DFT results

According to HSE06, GaNi2AgF8 (010) (Cmmm) (10.1 Å thick film) has a valence band maximum below the vacuum level of 7.32 eV.

According to PBEsol, SnCa2S4 (100) (Pbam) (7.0 Å thick film) has a surface energy σ of 0.89 J m⁻².

According to PET-OMat-S (machine-learned potential), sodium replacing tantalum (Na_{Ta}) (3-fold site) in AlTa3C2 MAX phase (1-in-24 replacement) has a substitution energy of 2.95 eV.

At the r2SCAN level, NbTa2P3 (10-10) (R32) (4.9 Å thick film) shows a density of states within about 0.2 eV of the Fermi energy of 0.721 states/eV per atom.

According to vdW-DF3-opt2, AlWNbTi (110) (F-43m) (11.2 Å thick film) has a density of states within about 0.2 eV of the Fermi energy of 0.738 states/eV per atom.

At the PBEsol level, hafnium replacing scandium (Hf_{Sc}) in Sc2YN3 (P-3m1) (1-in-8 replacement) shows a density of states within about 0.4 eV of the Fermi energy of 0.088 states/eV per atom.

According to r²SCAN+rVV10, the (001) surface of B20 NiSi (P213) (11.2 Å film) has a density of states within about 0.2 eV of the Fermi energy of 0.317 states/eV per atom.

At the BLYP level, Cu substituting for Zn in Mg2ZnS2Se (Cmc21) (1 in 8) shows a cell spin magnetic moment of 1 μB and a largest atomic spin magnetic moment of 0.367 μB.

At the r²SCAN+D3(BJ)-ATM level, niobium replacing vanadium (Nb_{V}) (next to 8 Pd and 4 V) in Pd5V3 (Cmmm) (1-in-12 replacement) shows a density of states within about 0.4 eV of the Fermi energy of 1.019 states/eV per atom.

According to vdW-DF3-opt2, tungsten replacing zirconium (W_{Zr}) in GaZr2Sb3 (P-4m2) (1-in-8 replacement) has a density of states within about 0.4 eV of the Fermi energy of 0.369 states/eV per atom.

At the r²SCAN-L level, Al12CoMn (Amm2) shows a density of states within about 0.4 eV of the Fermi energy of 0.343 states/eV per atom.

At the PET-MAD-S 1.6 (machine-learned potential) level, sodium replacing zirconium (Na_{Zr}) (9-fold site) in Ga5Zr3 (Cmcm) (1-in-12 replacement) shows a substitution energy of 2.02 eV.

According to SevenNet-0 (machine-learned potential), ordered AlAs0.125P0.375Sb0.5 (C2) has a ΔH_f of -0.36 eV per atom.

At the r2SCAN level, a sheet of Nb3ReSe8 (Cm) (1 layer) shows a valence band maximum below the vacuum level of 5.54 eV.

At the PBEsol level, Ni4PtCo4 (I4/mmm) (remark: without LO-TO splitting) shows a top zone-centre optical mode of 298 1/cm.

At the WC level, Sr2Sb (100) (I4/mmm) (12.4 Å thick film) shows a work function of 1.68 eV.

At the rMS-RPBEl level, aluminum replacing platinum (Al_{Pt}) (site 1 of 2) in Pt4Rh7Ru (P-3m1) (Al doping level: 6.25%) shows a density of states within about 0.4 eV of the Fermi energy of 1.297 states/eV per atom.

At the HSE06 level, Zn2AgHf2 (P4/mbm) shows a density of states within about 0.2 eV of the Fermi energy of 0.454 states/eV per atom.

According to r²SCAN+SOC, aluminum replacing silicon (Al_{Si}) (next to 2 Ni) in NiPt2HfSi4 (Pm) (1-in-16 replacement) has a density of states within about 0.4 eV of the Fermi energy of 0.345 states/eV per atom.

At the MGGAC level, SiSn (I213) shows a calculated VBM–CBM gap of 0.00 eV.

According to r²SCAN+rVV10, the (010) surface of Pt6Ni5Si (Cmmm) (17.3 Å film) has a surface energy σ of 2.64 J m⁻².

According to r²SCAN+D3(BJ), a sheet of Hf2Zr3S7Se3 (Cm) (2 layers) has a valence band maximum below the vacuum level of 6.25 eV.

According to r2SCAN, IST (In3SbTe2) (P-3m1) has an a of 4.373 Å, a c of 10.65 Å, a ρ of 6.795 g cm⁻³, an average nearest-neighbor distance of 3.058 Å and a shortest interatomic distance d_min of 3.014 Å.

According to LDA, the (010) surface of InSb3Se6 (P21/m) (4.1 Å film) has a CBM depth below vacuum of 4.05 eV.